Calculated properties

ωB97M-V/C-PCM//B3LYP-D4 predicts that silicon–carbon bond cleavage by HF under aqueous conditions for SiC or SiCO modeled as the cluster Si(OH)3-CH2SiH3 (4 further explicit waters, etchant at 1 mol/L, dissociative path) (remark: this method missed its lab check) has a Gibbs energy of the reactant complex relative to the separated reactants (25 °C) of 19.2 kJ/mol, a Gibbs energy of the first transition state relative to the separated reactants (Si-C breaks and 2 H transfers, 25 °C) of 163.5 kJ/mol, a Gibbs energy of the intermediate relative to the separated reactants (with the bond broken and nothing in its place, 25 °C) of 123.8 kJ/mol, a Gibbs energy of the second transition state relative to the separated reactants (Si-F forms and 2 H transfers, 25 °C) of 142.2 kJ/mol and a Gibbs energy of the product complex relative to the separated reactants (25 °C) of -78.4 kJ/mol.